1. orthorhombic In4SnSiO10 in Amm2: PBE+D3(BJ) theoretical direct gap E_g,dir 1.627 eV
2. monoclinic SnC3O8 in C2, on the lattice of GeC3O8: HSE theoretical direct gap E_g,dir 5.056 eV